Calculated properties

NbNi5Ga4 (P4/mmm) | r2SCAN meta-GGA | electrons per atom (filled shells, Ga 4p): 2.4 | band centre from the Fermi level (filled shells, Ga 4p): -4.76 eV